Within DFT-r2SCAN, tetragonal MgCdZnHgS4 (I-4, #82) is found to have a bulk modulus of 64 GPa.
Cu3Al4 (R3m) was studied in DFT-PBEsol, where its bulk modulus equals 111 GPa.
orthorhombic Mg4YAg (Pmma, #51) was studied in DFT-PBEsol, where its bulk modulus equals 49 GPa.
La3YPo4 (Pm-3m) was studied in DFT-PBEsol, where its bulk modulus equals 56 GPa.
monoclinic Ca2Mn3FeC4 (C2, #5) was studied in PET-OMat-S (machine-learned potential), where its bulk modulus equals 178 GPa.
tetragonal Sr4CaCdN2Bi2 (P4/mmm, #123) was studied in SevenNet-l3i5 (machine-learned potential), where its bulk modulus equals 45 GPa.
Within DFT-r2SCAN, tetragonal LaCo2SiP (I4mm, #107) is found to have a bulk modulus of 112 GPa.
Within DFT-PBEsol, tetragonal ReW2Ni12 (I4/m, #87) is found to have a bulk modulus of 269 GPa.
Within PET-MAD-S 1.6 (machine-learned potential), monoclinic Au8Ag2InSn (C2/m, #12) is found to have a bulk modulus of 101 GPa.
orthorhombic Pt6Ge3Si (Amm2, #38) was studied in PET-OMat-S (machine-learned potential), where its bulk modulus equals 168 GPa.
Within PET-MAD-S 1.6 (machine-learned potential), TiNbCAs (P-6m2) is found to have a bulk modulus of 180 GPa.
Within PET-OMat-S (machine-learned potential), monoclinic RuRh2Co2Al5 (Cm, #8) is found to have a bulk modulus of 186 GPa.
monoclinic InAl4GaSe5S (Cm, #8) was studied in PET-OMAD-S+D3(BJ) (machine-learned potential), where its bulk modulus equals 37 GPa.
monoclinic YLuBiSbO8 (C2, #5) was studied in SevenNet-0 (machine-learned potential), where its bulk modulus equals 130 GPa.
tetragonal LiSrSb (P4/nmm, #129) was studied in PET-MAD-S 1.6 (machine-learned potential), where its bulk modulus equals 35 GPa.
trigonal RbKGeF6 (P3m1, #156) was studied in r2SCAN+D3(BJ), where its bulk modulus equals 36 GPa.
orthorhombic MgSn2O5 (Cmc21, #36) was studied in DFT-PBEsol, where its bulk modulus equals 141 GPa.
tetragonal BeCu2Br4 (I-42m, #121) was studied in DFT-PBEsol, where its bulk modulus equals 30 GPa.
Within EAM (force field), Ni3Cu4 (R3m) is found to have a bulk modulus of 140 GPa.
orthorhombic Cd4SSe2Te (Amm2, #38) was studied in Stillinger-Weber (force field), where its bulk modulus equals 52 GPa.
ZrTiNi2Ge2 (P-4m2) was studied in DFT-HSE06, where its bulk modulus equals 157 GPa.
monoclinic Hf2TiCrC4 (C2/m, #12) was studied in DFT-PBEsol, where its bulk modulus equals 252 GPa.
monoclinic InGaS2 (C2/c, #15) was studied in WC, where its bulk modulus equals 25 GPa.
Ta4TiV3Fe4 (P2/m) was studied in DFT-PBEsol, where its bulk modulus equals 237 GPa.